{"compound": "BiRuTe", "space_group": "P21/c", "method": "r2SCAN meta-GGA", "CBM effective mass [m₀]": 0.50}
{"compound": "monoclinic Rb₃BaPu₂O₉", "space_group": "Cm, monoclinic", "method": "r2SCAN+U", "nearest-neighbour Pu–O distance [angstrom]": 1.91, "nearest-neighbour Ba–O distance [angstrom]": 2.53, "nearest-neighbour Rb–O distance [angstrom]": 3.00}
{"compound": "monoclinic CuMgSbSe₃", "space_group": "P2₁/m, monoclinic", "method": "r2SCAN meta-GGA", "copper 3d density of states at the Fermi energy per eV per copper atom": 0.27, "antimony 5s density of states at the Fermi energy per eV per antimony atom": 0.005, "antimony 5p density of states at the Fermi energy per eV per antimony atom": 0.33, "selenium 4p density of states at the Fermi energy per eV per selenium atom": 0.13}
{"compound": "cubic SnV₄Te₈", "space_group": "F-43m, cubic", "method": "HSE06 hybrid DFT", "calculated Eg (one spin channel) [eV]": 0.53}